Compound, Symmetry, System, Method, Result
monoclinic Sc8C2N3, "C2/m, monoclinic", "Si(C) defect, 1 in 4", DFT-r2SCAN, lattice constant a 11.52 Å; lattice constant b 6.638 Å; lattice constant c 5.679 Å; mean distance from the doped site to its 6 nearest neighbours 2.495 Å; change in volume per atom 4.596 %
monoclinic Sb6SeTe8, "C2/m, monoclinic", -, rVV10, volume 33.5 Å³/atom
In3Se, R-3m, "(11-20) surface, 9.8 Å film", vdW-DF3-opt1, work function 4.14 eV
orthorhombic Zr3IrN, "Cmcm, orthorhombic", "Zr(Ir)^{0} defect, 30-atom cell, from the pure elements", PET-MAD-S 1.6 (machine-learned potential), defect formation energy 3.32 eV